First-principles data

With SevenNet-0 (machine-learned potential), we obtain for NbPtNi2Al4 [R3m] a bulk modulus of 174 GPa.

With r2SCAN+D3(BJ), we obtain for TaNb2MoS8 [Pmm2] (at 1 gigapascals) a density of states within about 0.4 eV of the Fermi level of 0.535 states/eV per atom.

With r2SCAN meta-GGA, we obtain for CaMnWO6 [P312] a volume of 12 Å³/atom.

Calculations on TaPt6Pb [Amm2] (-1% biaxial strain parallel to (100)) with HSE12 yield a theoretical band gap of 0.0 eV.

Calculations on AgCNTe [Pnnm] with HSE06 hybrid DFT yield a theoretical band gap of 2.8 eV.

Calculations on Hf4N3 [R-3m] (-3% biaxial strain in the (0001) plane) with WC yield a density of states within about 0.2 eV of the Fermi level of 0.472 states/eV per atom.

With r2SCAN meta-GGA, we obtain for Mg3STe2 [Imm2] a volume of 30 Å³/atom.

Calculations on Pd6Si [P4/mmm] (at 6 gigapascals) with r2SCAN meta-GGA yield a density of states within about 0.2 eV of the Fermi level of 0.474 states/eV per atom.